Calculations on aluminum in Fm-3m, #225 (pure shear stress on the (111) plane in the [-1-12] direction) with r²SCAN yield an effective elastic constant of the slowest sound wave at shear strain γ = 14% of 18.9 GPa.
With GGA-PBEsol, we obtain for interstitial Mo in C in Fd-3m (neutral) (remark: from a small supercell, whose images affect the defect strongly) a minimum molybdenum–carbon separation r_min of 1.74 Å, a bond-stretching force constant k between Mo and its nearest C neighbor of 42.8 eV/Å², a 2nd to 4th shortest Mo–C interatomic distance of 1.83 Å, a k_stretch(Mo–C) for the 2nd–4th closest C atoms to Mo of 34.5 eV/Å², a distance between Mo and its 5th closest C neighbour of 1.99 Å and a k_stretch(Mo–C) for the 5th nearest C of 19.1 eV/Å².
With GGA-PBEsol, we obtain for magnesium- and hafnium-codoped wurtzite AlN, with 4.17% and 4.17% of cation sites occupied, respectively (no applied stress, one SQS realization with cell contents Al44Mg2Hf2N48) (remark: not checked against measurements) an a-axis lattice constant of 3.145 Å and a lattice constant c of 4.999 Å.
Calculations on Mn on the Al site at the (112)[1-10] symmetric tilt grain boundary in θ-CuAl2 (one segregated atom for every 0.83 nm² of boundary) with RPBE (remark: not checked against measurements; the fracture surfaces are metastable) yield a Δ(2γ_int) per solute atom in the Rice-Wang model, solute in the as-cleaved position (negative = embrittling) of 0.69 eV.
Calculations on the gas-phase dissociative ionization e⁻ + SnCl2(NEtMe) → SnCl(NEtMe) + Cl⁺ + 2 e⁻ with r2SCAN-D4//ωB97X-D3(BJ) (remark: not checked against measurements) yield a thermochemical onset at 0 K of 15.49 eV.
Calculations on a Si atom (bonded to 1 H at 1.53 Å, 1 O at 1.75 Å and 3 Si at 2.34 to 2.53 Å; bonded to the added H; 2.3 Å into the Si from the interface) at a regular Si-Si bond with added H (charge -1; 1.6 Å into the Si from the interface) in a stack of SiO2 on Si(001) (model 2) with PBEsol ΔSCF on HSE06 geometries (remark: atoms' shifts narrowly missed their lab check; one small model of the interface; the frozen core made Si's shifts 12% too large in test molecules) yield a Si 2p BE shift vs. the same atom without the defect of -0.88 eV, a Si 2p initial-state shift referenced to the same atom without the defect of -0.92 eV and a ΔE_B^final(Si 2p), screening term only, vs. the same atom without the defect of 0.04 eV.
With RPBE, we obtain for a single Ca adatom on the Al-terminated I4/mmm Al4Ca(112) surface (lowest-energy termination, no surface reconstruction) (remark: the same calculation in r2SCAN missed its lab check on pure metals' adatoms) an E_m (∥ [-110]) of 0.61 eV, an E_f + E_m, diffusion ∥ [-110], stoichiometric, 300 °C of 1.67 eV, an E_m (⊥ [-110]) of 1.14 eV and an E_a of diffusion ⊥ [-110], formation energy included, stoichiometric crystal at 300 °C of 2.20 eV.
With r2SCAN+rVV10, we obtain for the reaction O-H* + HfI4 → O-HfI3* + HI at a full inhibitor layer of bis(dimethylamino)dimethylsilane (bound by SiMe2(NMe2)2 + H* → SiC4H12N* + C2H7N; 1.7 per nm²), less one molecule per cell, on a-HfO2 (6.7 OH/nm²) (slab cell with a surface area of 1.19 nm²) (remark: not checked against measurements; from a constrained structure, not a true saddle; one patch of a glass that a learned potential made; the top may be a constrained point on the way into the layer) an E_TS − E(separated reactants) of -1.15 eV and an increase in TS energy caused by the inhibitor, relative to the uninhibited surface, each at its best site of 0.99 eV.
Calculations on a supported Ti_4 cluster on bare TiC(100) (no reaction with the surface) with GGA-PBEsol (remark: the same calculation in r2SCAN+rVV10 missed its lab check; rests on an intact structure that is metastable against reacting with the surface) yield an energy of the heaped or upright form less the flat-lying form of 1.54 eV.
Calculations on the gas-phase reaction HfCp2(OMe)2 → HfCp2(OMe) + OMe with a collision-limit estimate on ωB97M-V//PBE0-D3(BJ) (remark: not checked against measurements) yield an upper-bound log10 k(p→∞) at 200 °C, with k in s⁻¹ of -26.7, an upper-bound log10 k(p→∞) at 300 °C, with k in s⁻¹ of -18.7 and an upper-bound log10 k(p→∞) at 400 °C, with k in s⁻¹ of -13.1.
Calculations on tetragonal (P42/nmc) ZrO2 with Al on 6.25% of the cation sites, Si on 3.12% of the cation sites and compensating vacancies on 1.56% of the O sites (stress-free, one quasi-random Zr29Al2SiO63 cell) with r²SCAN (remark: not checked against measurements; the tetragonal cell is distorted, and is tetragonal only on average) yield a shortest axis of the pseudocubic unit cell of 5.076 Å, a b_pc (a_pc ≤ b_pc ≤ c_pc) of 5.080 Å and a longest pseudocubic lattice parameter of 5.205 Å.
Calculations on the gas-phase reaction SiCl3(CH2CH2CH3) + Si(O)(OSiH3)3 → SiCl3(CH2CH2CH2) + Si(OH)(OSiH3)3 (second reactant: a molecular model of a non-bridging oxygen, which is an Si-O radical; surface modeled: silica) with r2SCAN-D4//ωB97X-D3(BJ) (remark: not checked against measurements) yield an enthalpy of reaction at 298 K of -86.9 kJ/mol.
With transition-state theory on RPBE with PBEsol's prefactor, we obtain for a single Rh adatom on Rh(111) with Pd in a quarter of its top layer (remark: not checked against measurements; functionals disagree on its spin; the added element's arrangement is assumed) a k_hop per path along the easiest direction (T = 25 °C) of 17000 s⁻¹, a k_hop per path along the easiest direction (T = 100 °C) of 730000 s⁻¹, a k_hop per path along the easiest direction (T = 250 °C) of 5.3e+07 s⁻¹ and a k_hop per path along the easiest direction (T = 400 °C) of 5.8e+08 s⁻¹.
With r2SCAN+rVV10//rev-vdW-DF2, we obtain for NiAl(110), Al/Ni-terminated: cyclo[CH2CH2CH2CHCH]* → cyclo[CH2CH2CHCHCH]* + H* (remark: the same calculation in rev-vdW-DF2 missed its lab check) a reaction barrier measured from the adsorbed reactant of 1.08 eV and a TS energy vs. gas-phase reactant of 0.50 eV.
Calculations on NH3 adsorbed on Ru(0001) precovered with 1.9 chd per nm² (1.59 nm² cell, chd: 1,3-cyclohexadiene) with r2SCAN+rVV10//rev-vdW-DF2 (remark: the same calculation in rev-vdW-DF2 missed its lab check on clean surfaces) yield an adsorption energy (negative values indicate binding) of -0.98 eV.
With r2SCAN with HSE06 band edges, we obtain for vanadium (V, which isn't a vacancy) on Si's site in β-Si3N4 in P63/m (in the growth that favours it most, with chemical potentials relative to the elements of -1.68 eV for V and -1.6 eV for Si) (remark: not checked against measurements) a defect formation energy at the valence band maximum (q = +1) of 0.09 eV, a defect formation energy at the valence band maximum (q = 0) of 1.71 eV, a defect formation energy at the valence band maximum (q = -1) of 4.75 eV, a defect formation energy at the valence band maximum (q = -2) of 9.98 eV and a formation energy with the Fermi level at midgap of 1.71 eV.
With RPBE, we obtain for fcc Cu symmetric tilt Σ5 (210)/[001] GB with Te solute (one segregated atom for every 0.86 nm² of boundary) (remark: only its sign in r2SCAN was checked against measurements) a ΔW_sep per solute atom (Rice-Wang), solute at the most stable site of either fracture surface, negative for embrittlement of -1.96 eV.
With r2SCAN+rVV10//rev-vdW-DF2, we obtain for the reaction chain-C6* → CCCC* + C2* on Si-terminated tetragonal MoSi2(112) (chain-C6: a chain of bare carbon atoms) (remark: not checked against measurements) a reaction energy with each species adsorbed separately of 1.29 eV.
Calculations on an O atom (bonded to 2 In and 2 Zn; 2.84 Å from the defect) at interstitial H (charge -1; as H on metal; nearest metals Zn at 1.7 Å, In at 1.9 Å, In at 2.6 Å, Zn at 2.7 Å and In at 3.0 Å) in amorphous In-Ga-Zn-O (In:Ga:Zn = 2:1:1) with r²SCAN (remark: such values missed their lab check; a learned potential made the glass; usually not the lowest form at this charge) yield a NQCC C_Q for ¹⁷O of -2.54 MHz and an electric field gradient asymmetry parameter of 0.51.
Calculations on YOsB2 in Pnma (r2SCAN structure, axes b < a < c) with r2SCAN+SOC + Boltzmann transport with a constant relaxation time (remark: the same calculation in r2SCAN missed its lab check on Hall coefficients for a constant mean free path; a component's sign depends on the scattering that is assumed) yield a weak-field ordinary Hall coefficient at 295 K with the magnetic field along the a axis of -2.01 ×10⁻¹⁰ m³/C, an ordinary R_H at 295 K (H ∥ b, low-field limit, negative if electron-like) of -4.87 ×10⁻¹⁰ m³/C, a low-field ordinary Hall coefficient R_H at 295 K for B ∥ c of -25.5 ×10⁻¹⁰ m³/C and a directional mean of the ordinary Hall coefficient for ω_cτ ≪ 1 at 295 K (R_H < 0 for electrons) of -10.8 ×10⁻¹⁰ m³/C.
With scalar-relativistic MP2, we obtain for the V–La pair (neutral atoms, isolated) (head-on impact, CM-frame energies, lowest electronic state obtained) (remark: not checked against measurements; less sure, as one determinant describes the pair poorly; far from CCSD(T), as second order isn't enough) a closest-approach distance at 1 eV of 1.688 Å and a closest-approach distance at 3 eV of 1.637 Å.
Calculations on gaseous SnCl2(NEtMe) (name: dichloro(ethylmethylamido)tin) with ωB97X-D3(BJ) yield a min. Sn-Cl distance (centre to ligand) of 2.398 Å, a max. central atom-ligand distance d(Sn-Cl) of 2.408 Å, a r(Sn-N) of 2.304 Å, a Cl–Sn–Cl valence angle of 98 degrees, a minimum Cl-Sn-N angle of 83 degrees and a θ_max(Cl–Sn–N) of 90 degrees.
Calculations on gaseous SiH2(NHMe2) with PBE0-D3(BJ) yield a Si-H internuclear separation (center-ligand) of 1.531 Å, a Si-N internuclear separation (center-ligand) of 2.006 Å, a partial charge on the central Si from IAO population analysis of -0.01 e and a net Bader charge on the Si center of 1.38 e.
With LC-ωPBE-D3(BJ)/SMD//B3LYP-D4 with no outer waters and a literature proton hydration energy, we obtain for the aqueous equilibrium [Al(SO4)(H2O)5]⁺ ⇌ [Al(SO4)(OH)(H2O)4] + H⁺ (ligand, in any protonation state: sulfate) (remark: the same calculation in ωB97M-V/SMD missed its lab check; the method's mean absolute error on like measurements is 4.1 log units) an acid dissociation constant (pKa) at 25 °C of 2.7.